Calculated properties

compound	system	theory	remark	result
Si	Bi–N complex (Bi_Si–N_i), charge +2, Cs symmetry, local vibrational mode: the highest of 3	HSE06 at r²SCAN's lattice	-	harmonic frequency calculated in the 64-atom host supercell with one k-point 891 cm-1
α-cristobalite SiO2(101) with 4.9 single silanols per nm²	gain peak (mostly the O-H stretch of OH bonded to Hf) in the infrared difference spectrum (after less before, reacting groups only, field normal to the surface, 20 cm-1 line width) of the step Hf-O-H* + ZrCl4 → Hf-O-ZrCl3* + HCl (earlier: HfCl4 binds at O-H and loses Cl as HCl, then H2O replaces the grafted group's Cl with OH, releasing HCl (three times)), 1.6 nm² cell	r²SCAN+rVV10	such values missed their lab check in r2SCAN+rVV10; the product may have lower forms	harmonic normal-mode frequency 3861 cm-1